Relaxed structures from a DFT study of Nb on Si's site at the 90° Shockley partial in Si (Fd-3m)

They can include metastable forms and reference structures, such as a clean host or a free molecule. Learned potentials proposed many of the starting structures, and made any amorphous part.

The defect in the dipole's cell (NbSi575, net moment 1 μB), relaxed in r2SCAN:
576
Lattice="18.8433 -18.9121 -0.0004 21.0148 18.9121 -0.0003 0 0 15.3992" pbc="T T T"
Si 23.08 -12.991 0.048
Si 18.669 -12.199 0.044
Si 25.253 -12.158 0.039
Si 11.93 -9.841 0.036
Si 18.637 -9.839 -0.002
Si 14.17 -9.043 0.002
Si 30.716 5.811 0.045
Si 26.253 9.061 0.002
Si 15.188 9.832 0.002
Si 21.783 9.852 0.002
Si 28.493 9.863 0.036
Si 21.004 -16.15 0.11
Si 16.552 -15.344 0.101
Si 16.454 -12.985 0.053
Si 7.473 -6.651 0.058
Si 9.705 -5.784 0.051
Si 9.697 -3.368 0.072
Si 5.061 -2.746 0.117
Si 35.354 2.764 0.116
Si 8.646 2.895 0.131
Si 30.724 3.399 0.061
Si 4.337 3.568 0.107
Si 32.948 6.673 0.054
Si 15.15 12.164 0.058
Si 21.747 12.213 0.052
Si 17.32 13.004 0.073
Si 23.963 13 0.057
Si 23.863 15.36 0.104
Si 19.376 16.162 0.136
Si 31.719 -2.884 0.163
Si 37.939 -0.388 0.206
Si 2.477 0.405 0.205
Si 17.184 15.355 0.152
Si 4.734 -0.391 0.269
Si 35.686 0.408 0.269
Si 31.319 -0.595 0.537
Si 9.09 0.617 0.537
Si 29.032 -0.485 1.351
Si 11.361 0.627 1.424
Si 28.482 -2.691 1.68
Si 15.748 -0.395 1.686
Si 22.424 -0.384 1.738
Si 18.011 0.395 1.744
Si 24.687 0.407 1.674
Si 26.368 -5.922 1.841
Si 26.361 -3.583 1.762
Si 13.152 -3.471 1.823
Si 19.91 -3.538 1.816
Si 15.455 -2.74 1.813
Si 22.149 -2.733 1.799
Si 18.288 2.745 1.811
Si 24.978 2.753 1.807
Si 11.777 2.908 1.785
Si 27.277 3.489 1.813
Si 13.992 3.593 1.802
Si 20.525 3.551 1.818
Si 14.053 5.932 1.846
Si 15.295 -9.833 1.932
Si 21.944 -9.843 1.917
Si 28.508 -9.806 1.866
Si 17.527 -9.051 1.919
Si 24.14 -9.037 1.907
Si 17.562 -6.688 1.873
Si 24.162 -6.691 1.863
Si 13.086 -5.85 1.88
Si 19.796 -5.897 1.862
Si 20.631 5.91 1.865
Si 27.338 5.869 1.875
Si 16.258 6.702 1.868
Si 22.864 6.702 1.872
Si 9.685 6.791 1.861
Si 16.278 9.046 1.917
Si 22.896 9.066 1.921
Si 11.883 9.821 1.894
Si 18.474 9.855 1.927
Si 25.127 9.851 1.932
Si 17.691 -16.138 2.034
Si 19.889 -15.347 2.027
Si 13.09 -13.008 1.986
Si 19.784 -12.991 1.975
Si 15.317 -12.204 1.972
Si 21.981 -12.198 1.966
Si 10.814 -9.019 1.962
Si 30.686 -6.765 1.963
Si 10.827 -6.615 1.964
Si 32.893 -5.998 2.003
Si 6.315 -5.883 1.988
Si 6.241 -3.511 2.028
Si 8.464 -2.648 2.033
Si 31.95 2.675 2.028
Si 5.435 2.768 2.043
Si 34.175 3.532 2.025
Si 7.565 3.658 2.043
Si 7.504 5.989 1.969
Si 29.595 6.637 1.961
Si 29.608 9.041 1.962
Si 18.433 12.21 1.982
Si 25.102 12.222 1.975
Si 20.631 13.005 1.984
Si 20.524 15.361 2.034
Si 22.722 16.154 2.036
Si 32.775 -3.669 2.106
Si 34.912 -2.745 2.102
Si 1.404 -0.398 2.123
Si 39.01 0.413 2.124
Si 34.608 -0.392 2.217
Si 5.803 0.421 2.217
Si 8.084 -0.311 2.397
Si 32.338 0.339 2.388
Nb 30.152 -4.053 2.906
Si 12.376 -0.304 3.419
Si 28.064 0.324 3.407
Si 25.767 -0.397 3.571
Si 14.671 0.405 3.587
Si 16.558 -3.535 3.745
Si 23.214 -3.526 3.733
Si 18.822 -2.748 3.738
Si 25.44 -2.744 3.714
Si 12.026 -2.645 3.74
Si 19.089 -0.397 3.675
Si 21.345 0.41 3.67
Si 14.999 2.749 3.718
Si 28.402 2.662 3.736
Si 21.612 2.761 3.739
Si 17.222 3.539 3.74
Si 23.873 3.55 3.739
Si 10.773 3.754 3.736
Si 18.639 -9.838 3.849
Si 25.209 -9.845 3.837
Si 27.405 -9.087 3.794
Si 20.854 -9.046 3.838
Si 27.371 -6.775 3.782
Si 14.2 -6.662 3.809
Si 20.887 -6.687 3.792
Si 16.455 -5.898 3.793
Si 23.101 -5.883 3.783
Si 17.324 5.896 3.788
Si 23.971 5.913 3.792
Si 10.778 6.059 3.776
Si 12.997 6.736 3.774
Si 19.538 6.7 3.796
Si 26.224 6.681 3.805
Si 13.001 9.056 3.807
Si 19.568 9.059 3.845
Si 15.197 9.832 3.848
Si 16.455 -12.984 3.904
Si 23.074 -13 3.897
Si 18.67 -12.199 3.894
Si 25.247 -12.174 3.889
Si 11.93 -9.841 3.887
Si 14.17 -9.042 3.853
Si 7.472 -6.651 3.907
Si 9.704 -5.784 3.901
Si 9.694 -3.369 3.922
Si 30.73 3.392 3.924
Si 30.718 5.806 3.898
Si 32.949 6.673 3.905
Si 26.253 9.062 3.852
Si 21.783 9.853 3.852
Si 28.492 9.863 3.886
Si 15.165 12.165 3.914
Si 21.748 12.214 3.901
Si 17.335 13.004 3.915
Si 23.964 13.001 3.906
Si 21.001 -16.154 3.96
Si 16.553 -15.344 3.95
Si 29.585 -6.18 3.991
Si 5.061 -2.747 3.966
Si 35.355 2.766 3.965
Si 8.646 2.895 3.981
Si 4.334 3.562 3.957
Si 17.23 15.357 3.981
Si 23.863 15.361 3.953
Si 19.407 16.167 3.962
Si 4.734 -0.392 4.118
Si 37.937 -0.387 4.055
Si 2.476 0.402 4.054
Si 35.679 0.409 4.124
Si 31.774 -2.782 4.188
Si 31.355 -0.514 4.404
Si 9.089 0.617 4.387
Si 28.96 -3.15 5.127
Si 29.085 -0.759 5.176
Si 11.36 0.627 5.274
Si 26.636 -3.604 5.536
Si 15.747 -0.394 5.537
Si 24.686 0.403 5.519
Si 22.147 -2.733 5.649
Si 22.423 -0.383 5.588
Si 18.011 0.396 5.594
Si 11.776 2.908 5.636
Si 28.518 -9.809 5.723
Si 17.563 -6.686 5.723
Si 24.163 -6.696 5.712
Si 13.085 -5.85 5.73
Si 19.796 -5.896 5.712
Si 26.364 -5.922 5.694
Si 13.151 -3.47 5.673
Si 19.91 -3.538 5.667
Si 15.453 -2.739 5.664
Si 18.287 2.746 5.661
Si 24.976 2.749 5.655
Si 27.274 3.487 5.661
Si 13.991 3.595 5.652
Si 20.523 3.552 5.669
Si 14.053 5.933 5.698
Si 20.63 5.911 5.716
Si 27.337 5.868 5.726
Si 16.258 6.702 5.719
Si 22.862 6.703 5.722
Si 9.683 6.789 5.715
Si 13.096 -13.001 5.836
Si 19.784 -12.992 5.826
Si 15.322 -12.198 5.823
Si 21.982 -12.199 5.816
Si 15.297 -9.829 5.782
Si 21.947 -9.844 5.768
Si 10.813 -9.02 5.813
Si 17.529 -9.048 5.769
Si 24.143 -9.04 5.756
Si 30.77 -6.873 5.836
Si 10.826 -6.615 5.814
Si 32.921 -5.989 5.846
Si 6.314 -5.883 5.838
Si 7.504 5.985 5.822
Si 29.594 6.636 5.811
Si 16.279 9.046 5.769
Si 29.608 9.04 5.812
Si 22.895 9.066 5.772
Si 11.919 9.742 5.757
Si 18.474 9.856 5.776
Si 25.126 9.852 5.782
Si 18.437 12.21 5.831
Si 25.101 12.222 5.825
Si 20.634 13.006 5.833
Si 17.691 -16.139 5.884
Si 19.889 -15.348 5.877
Si 6.239 -3.511 5.878
Si 35.037 -2.741 5.937
Si 8.462 -2.648 5.884
Si 31.971 2.697 5.893
Si 5.434 2.766 5.893
Si 34.191 3.543 5.879
Si 7.564 3.655 5.895
Si 20.524 15.362 5.883
Si 22.722 16.154 5.885
Si 32.937 -3.657 5.971
Si 1.404 -0.398 5.973
Si 39.011 0.413 5.974
Si 34.617 -0.398 6.078
Si 5.801 0.42 6.068
Si 8.083 -0.311 6.247
Si 32.35 0.374 6.275
Si 28.075 0.249 7.182
Si 12.375 -0.303 7.269
Si 29.657 -3.746 7.38
Si 25.78 -0.416 7.402
Si 14.669 0.407 7.437
Si 23.279 -3.531 7.537
Si 25.539 -2.769 7.46
Si 19.088 -0.397 7.525
Si 21.344 0.41 7.518
Si 28.41 2.614 7.548
Si 27.424 -9.052 7.646
Si 20.889 -6.685 7.64
Si 27.434 -6.733 7.618
Si 16.454 -5.898 7.643
Si 23.105 -5.883 7.626
Si 16.557 -3.536 7.595
Si 18.821 -2.748 7.586
Si 12.024 -2.645 7.59
Si 14.998 2.751 7.57
Si 21.611 2.762 7.588
Si 17.22 3.54 7.59
Si 23.873 3.549 7.586
Si 10.772 3.752 7.588
Si 17.323 5.896 7.639
Si 23.97 5.913 7.641
Si 10.779 6.056 7.629
Si 13.005 6.712 7.643
Si 19.536 6.702 7.646
Si 23.081 -12.992 7.748
Si 18.672 -12.197 7.744
Si 25.254 -12.16 7.739
Si 11.929 -9.844 7.737
Si 18.641 -9.837 7.698
Si 25.227 -9.827 7.686
Si 14.169 -9.043 7.703
Si 20.856 -9.045 7.686
Si 14.199 -6.663 7.659
Si 29.65 -6.039 7.677
Si 30.713 5.805 7.75
Si 26.224 6.682 7.653
Si 13.016 9.024 7.681
Si 19.567 9.061 7.696
Si 26.252 9.063 7.702
Si 15.202 9.829 7.704
Si 21.781 9.855 7.702
Si 28.491 9.863 7.736
Si 21.004 -16.151 7.81
Si 16.557 -15.342 7.803
Si 16.457 -12.982 7.754
Si 7.471 -6.65 7.758
Si 9.703 -5.784 7.751
Si 9.693 -3.368 7.772
Si 31.762 -2.893 7.846
Si 5.06 -2.747 7.817
Si 35.361 2.767 7.818
Si 8.646 2.893 7.832
Si 30.723 3.39 7.769
Si 4.337 3.567 7.808
Si 32.947 6.669 7.755
Si 15.174 12.164 7.762
Si 21.748 12.215 7.752
Si 17.345 13.003 7.768
Si 23.963 13.003 7.756
Si 17.269 15.356 7.846
Si 23.861 15.362 7.804
Si 19.436 16.167 7.831
Si 37.946 -0.389 7.909
Si 2.476 0.404 7.904
Si 4.734 -0.391 7.969
Si 35.691 0.411 7.975
Si 31.338 -0.605 8.233
Si 9.088 0.616 8.238
Si 29.062 -0.627 9.077
Si 11.36 0.626 9.125
Si 28.676 -2.923 9.342
Si 26.458 -3.586 9.45
Si 15.746 -0.393 9.386
Si 22.431 -0.388 9.428
Si 18.009 0.397 9.443
Si 24.695 0.393 9.352
Si 26.376 -5.923 9.532
Si 13.149 -3.471 9.522
Si 19.933 -3.538 9.5
Si 15.451 -2.739 9.512
Si 22.185 -2.74 9.464
Si 18.286 2.746 9.511
Si 24.982 2.741 9.496
Si 11.776 2.907 9.488
Si 27.285 3.466 9.486
Si 13.993 3.587 9.511
Si 20.522 3.553 9.517
Si 15.295 -9.833 9.632
Si 21.948 -9.842 9.616
Si 28.52 -9.801 9.569
Si 17.528 -9.05 9.617
Si 24.144 -9.036 9.604
Si 30.738 -6.789 9.607
Si 17.564 -6.687 9.572
Si 24.17 -6.692 9.557
Si 13.085 -5.851 9.579
Si 19.798 -5.896 9.558
Si 14.056 5.922 9.564
Si 20.628 5.913 9.565
Si 27.341 5.855 9.563
Si 16.259 6.701 9.573
Si 22.861 6.704 9.57
Si 9.685 6.795 9.564
Si 16.282 9.045 9.624
Si 22.893 9.068 9.621
Si 11.902 9.806 9.582
Si 18.476 9.855 9.631
Si 25.124 9.857 9.629
Si 17.694 -16.138 9.736
Si 19.891 -15.346 9.728
Si 13.091 -13.011 9.686
Si 19.786 -12.991 9.676
Si 15.318 -12.204 9.672
Si 21.983 -12.196 9.666
Si 10.812 -9.02 9.662
Si 10.826 -6.616 9.663
Si 32.915 -5.979 9.688
Si 6.313 -5.882 9.689
Si 6.237 -3.511 9.73
Si 8.461 -2.648 9.735
Si 31.958 2.664 9.728
Si 5.435 2.768 9.743
Si 34.179 3.529 9.727
Si 7.565 3.659 9.744
Si 7.506 5.99 9.67
Si 29.593 6.636 9.66
Si 29.607 9.04 9.662
Si 18.439 12.209 9.686
Si 25.099 12.226 9.675
Si 20.636 13.006 9.687
Si 20.537 15.361 9.748
Si 22.731 16.155 9.745
Si 32.851 -3.647 9.762
Si 34.98 -2.754 9.759
Si 1.408 -0.397 9.826
Si 39.015 0.414 9.827
Si 34.618 -0.406 9.919
Si 5.801 0.422 9.918
Si 8.082 -0.311 10.098
Si 32.337 0.326 10.093
Si 12.376 -0.305 11.119
Si 28.05 0.313 11.073
Si 29.647 -3.738 11.35
Si 25.758 -0.394 11.263
Si 14.672 0.402 11.29
Si 16.563 -3.536 11.436
Si 23.218 -3.527 11.412
Si 18.829 -2.75 11.421
Si 25.442 -2.739 11.37
Si 12.026 -2.646 11.441
Si 19.09 -0.398 11.37
Si 21.347 0.408 11.36
Si 15 2.745 11.426
Si 28.399 2.657 11.414
Si 21.613 2.76 11.433
Si 17.222 3.538 11.442
Si 23.875 3.547 11.427
Si 10.773 3.757 11.438
Si 18.639 -9.838 11.547
Si 25.225 -9.824 11.535
Si 20.854 -9.046 11.535
Si 27.421 -9.048 11.493
Si 14.2 -6.663 11.508
Si 20.889 -6.687 11.489
Si 27.425 -6.727 11.469
Si 29.64 -6.041 11.511
Si 16.455 -5.898 11.491
Si 23.104 -5.884 11.475
Si 17.324 5.895 11.491
Si 23.971 5.912 11.485
Si 10.778 6.062 11.478
Si 12.994 6.745 11.486
Si 19.538 6.701 11.499
Si 26.222 6.685 11.488
Si 12.993 9.068 11.515
Si 19.568 9.06 11.55
Si 26.251 9.065 11.544
Si 16.455 -12.985 11.603
Si 23.082 -12.991 11.597
Si 18.67 -12.199 11.594
Si 25.254 -12.158 11.588
Si 11.929 -9.843 11.586
Si 14.169 -9.044 11.552
Si 7.472 -6.65 11.607
Si 9.704 -5.784 11.601
Si 9.694 -3.369 11.622
Si 30.727 3.384 11.614
Si 30.716 5.801 11.596
Si 32.947 6.67 11.604
Si 15.193 9.837 11.551
Si 21.782 9.854 11.555
Si 28.491 9.865 11.584
Si 15.162 12.171 11.608
Si 21.747 12.214 11.606
Si 17.333 13.005 11.616
Si 23.962 13.002 11.61
Si 21.005 -16.15 11.661
Si 16.553 -15.345 11.651
Si 31.763 -2.884 11.695
Si 5.06 -2.746 11.672
Si 35.356 2.762 11.665
Si 8.646 2.896 11.682
Si 4.338 3.569 11.658
Si 17.223 15.357 11.682
Si 23.862 15.361 11.664
Si 19.403 16.164 11.675
Si 4.735 -0.391 11.82
Si 37.94 -0.389 11.757
Si 2.478 0.405 11.756
Si 35.683 0.406 11.821
Si 31.336 -0.6 12.083
Si 9.089 0.618 12.087
Si 29.06 -0.595 12.938
Si 11.361 0.626 12.974
Si 15.751 -0.398 13.237
Si 24.678 0.411 13.212
Si 26.431 -3.582 13.315
Si 28.638 -2.881 13.25
Si 22.134 -2.731 13.328
Si 22.416 -0.382 13.282
Si 18.014 0.393 13.292
Si 24.974 2.758 13.349
Si 11.776 2.907 13.335
Si 27.267 3.515 13.335
Si 28.515 -9.797 13.419
Si 17.562 -6.688 13.421
Si 24.164 -6.691 13.409
Si 13.087 -5.851 13.429
Si 19.795 -5.898 13.408
Si 26.369 -5.92 13.386
Si 13.155 -3.471 13.371
Si 19.901 -3.538 13.355
Si 15.46 -2.742 13.36
Si 18.291 2.743 13.36
Si 20.528 3.548 13.366
Si 13.99 3.598 13.355
Si 14.049 5.939 13.404
Si 20.633 5.908 13.415
Si 27.332 5.887 13.409
Si 16.256 6.704 13.42
Si 22.865 6.7 13.42
Si 9.684 6.799 13.413
Si 11.891 9.827 13.439
Si 13.089 -13.012 13.535
Si 19.784 -12.991 13.525
Si 15.317 -12.205 13.522
Si 21.982 -12.197 13.515
Si 15.294 -9.834 13.481
Si 21.946 -9.842 13.466
Si 17.526 -9.051 13.467
Si 10.814 -9.018 13.511
Si 24.141 -9.035 13.454
Si 30.72 -6.763 13.467
Si 10.828 -6.615 13.513
Si 32.905 -5.981 13.539
Si 6.315 -5.883 13.539
Si 7.505 5.992 13.52
Si 29.594 6.64 13.506
Si 16.275 9.048 13.47
Si 29.608 9.043 13.51
Si 22.897 9.064 13.471
Si 25.128 9.848 13.48
Si 18.47 9.858 13.48
Si 18.427 12.213 13.537
Si 25.103 12.22 13.525
Si 20.626 13.006 13.538
Si 17.691 -16.139 13.585
Si 19.889 -15.347 13.577
Si 32.825 -3.653 13.624
Si 6.243 -3.511 13.58
Si 34.957 -2.757 13.619
Si 8.464 -2.647 13.584
Si 31.956 2.663 13.58
Si 5.436 2.769 13.593
Si 34.177 3.528 13.575
Si 7.566 3.66 13.594
Si 20.505 15.361 13.598
Si 22.71 16.153 13.595
Si 1.405 -0.397 13.674
Si 39.012 0.412 13.674
Si 34.615 -0.406 13.771
Si 5.803 0.423 13.768
Si 8.084 -0.31 13.947
Si 32.337 0.324 13.947
Si 28.027 0.395 14.891
Si 12.377 -0.304 14.968
Si 25.754 -0.381 15.113
Si 14.672 0.405 15.136
Si 25.401 -2.729 15.217
Si 19.089 -0.398 15.224
Si 21.345 0.409 15.219
Si 27.416 -9.049 15.343
Si 20.885 -6.688 15.34
Si 27.413 -6.729 15.324
Si 16.456 -5.899 15.342
Si 23.099 -5.883 15.327
Si 29.56 -3.688 15.266
Si 16.56 -3.537 15.294
Si 23.186 -3.525 15.259
Si 18.823 -2.749 15.285
Si 12.029 -2.645 15.289
Si 15 2.748 15.267
Si 28.387 2.712 15.251
Si 21.614 2.76 15.288
Si 17.223 3.538 15.289
Si 23.875 3.55 15.287
Si 10.773 3.754 15.285
Si 17.325 5.895 15.337
Si 23.972 5.913 15.34
Si 10.777 6.058 15.324
Si 12.991 6.748 15.334
Si 19.539 6.7 15.345
Si 25.22 -9.824 15.386
Si 20.852 -9.046 15.385
Si 14.2 -6.662 15.359
Si 29.615 -6.01 15.386
Si 26.225 6.681 15.352
Si 12.986 9.073 15.365
Si 19.568 9.059 15.395
